Simulation summary

crystal & space group & system & functional & remark & result \\
\hline
Zr2In2C & R-3m & - & DFT-HSE06 & - & density of states within about 0.2 eV of the Fermi level 0.343 states/eV per atom \\
orthorhombic PtSi$_4$ & Ccce, no. 68 & - & HSE12s & - & density of states within about 0.2 eV of the Fermi level 0.061 states/eV per atom \\
WSn2Se6 & P-6m2 & on the lattice of WMo2Se6 & DFT-r2SCAN & - & density of states within about 0.2 eV of the Fermi level 0.193 states/eV per atom \\
tetragonal CaPdPtGe$_2$ & I$\bar{4}$m2, no. 119 & - & r2SCAN+SOC & - & density of states within about 0.2 eV of the Fermi level 0.501 states/eV per atom \\
hexagonal AlSn & P$\bar{6}$m2, no. 187 & - & DFT-HSE06 & - & density of states within about 0.2 eV of the Fermi level 0.448 states/eV per atom \\
hexagonal Ni$_3$In & - & - & AM05 & - & density of states within about 0.2 eV of the Fermi level 1.144 states/eV per atom; spin polarisation near the Fermi level -38.78 %; largest spin moment on one atom 0.178 μB \\
orthorhombic NbIr$_2$Co & Ama2, no. 40 & lattice fixed to that of WIr$_2$Co & DFT-r2SCAN & - & density of states within about 0.2 eV of the Fermi level 0.530 states/eV per atom; shear modulus (Hill average) 181.7 GPa; Young's modulus (Hill average) 465.3 GPa; Poisson's ratio (Hill average) 0.281; longitudinal speed of sound in a polycrystal 6.018 km/s; transverse speed of sound in a polycrystal 3.323 km/s \\
monoclinic Ni$_5$S & C2/m, no. 12 & - & HISS & doubtful: a missing or small moment may come from starting with too little spin, or none & density of states within about 0.2 eV of the Fermi level 0.396 states/eV per atom \\
rhombohedral Cr$_4$Mo & R$\bar{3}$m, no. 166 & lattice fixed to that of V$_4$Mo & DFT (LDA) & - & density of states within about 0.2 eV of the Fermi level 0.869 states/eV per atom \\
tetragonal WMo$_2$Ni$_2$ & I4mm, no. 107 & - & v2-sregTM & - & density of states within about 0.2 eV of the Fermi level 0.346 states/eV per atom \\
hexagonal Mg$_7$Zn & P$\bar{6}$m2, no. 187 & under uniaxial strain of -0.5% in the [1$\bar{1}$00] direction & DFT (LDA) & doubtful & density of states within about 0.2 eV of the Fermi level 0.297 states/eV per atom \\
SrLaPt2P2 & P-3m1 & - & rSCAN & - & density of states within about 0.2 eV of the Fermi level 0.198 states/eV per atom \\
tetragonal TiIr & - & under uniaxial strain of +1.6% in the [110] direction & r2SCAN+rVV10 & - & density of states within about 0.2 eV of the Fermi level 0.880 states/eV per atom; mean Fermi velocity 4.428 10⁵ m/s; energy relative to the unstrained cell 2.287 meV/atom; uniaxial stress, positive in tension 3.106 GPa \\
tetragonal Hf$_3$ZrFe$_4$ & P4/mmm, no. 123 & sheared by +2.25% between the [110] and [001] axes & DFT-r2SCAN & - & density of states within about 0.2 eV of the Fermi level 0.254 states/eV per atom; energy relative to the unstrained cell 1.913 meV/atom; shear stress 1.782 GPa \\
Au2NiSn & P4/nmm & - & DFT-PBEsol & - & density of states within about 0.2 eV of the Fermi level 0.549 states/eV per atom; shear modulus (Hill average) 13.40 GPa; Young's modulus (Hill average) 39.01 GPa; elastic constant C11 178.2 GPa; elastic constant C12 137.0 GPa; elastic constant C13 132.8 GPa \\
orthorhombic FeCoNi$_3$ & Cmcm, no. 63 & - & DFT-PBEsol & - & density of states within about 0.2 eV of the Fermi level 0.913 states/eV per atom; spin polarisation near the Fermi level -69.06 %; largest spin moment on one atom 2.731 μB \\
monoclinic WOI$_3$ & C2/m, no. 12 & - & rev-vdW-DF2 & - & density of states within about 0.2 eV of the Fermi level 0.809 states/eV per atom \\
cubic V$_4$RhPt & F$\bar{4}$3m, no. 216 & under biaxial strain of +3.6% in the (001) plane & MS-B86bl & - & density of states within about 0.2 eV of the Fermi level 0.827 states/eV per atom \\
tetragonal Ag$_2$NiAu & P4/mmm, no. 123 & at 6 GPa & HISS+SOC & doubtful: the average over energy may be far from the value at the Fermi level itself, and can even change the other way & density of states within about 0.2 eV of the Fermi level 0.284 states/eV per atom \\
La2FeScSe6 & Fm-3m & at 1 GPa & DFT-PBEsol & - & density of states within about 0.2 eV of the Fermi level 0.568 states/eV per atom; spin polarisation near the Fermi level -82.59 %; largest spin moment on one atom 0.882 μB \\
Ir8Pt & I4/mmm & - & DFT-PBEsol & - & density of states within about 0.2 eV of the Fermi level 0.977 states/eV per atom; shear modulus (Hill average) 222.4 GPa; Young's modulus (Hill average) 556.9 GPa; elastic constant C11 688.5 GPa; elastic constant C12 181.0 GPa; elastic constant C13 252.6 GPa \\
orthorhombic NbV$_2$Si & Ama2, no. 40 & +1% equibiaxial strain in (100), other strain components zero & DFT-HSE06 & - & density of states within about 0.2 eV of the Fermi level 0.810 states/eV per atom; energy relative to the unstrained cell 4.058 meV/atom; mean in-plane stress, positive in tension 4.401 GPa \\
Sc2PtAgAl4 & Amm2 & - & mBEEF & - & density of states within about 0.2 eV of the Fermi level 0.288 states/eV per atom \\
rhombohedral IrPd$_2$AgO$_6$ & R3, no. 146 & lattice fixed to that of IrNi$_2$AgO$_6$ & DFT-PBEsol & - & density of states within about 0.2 eV of the Fermi level 0.539 states/eV per atom \\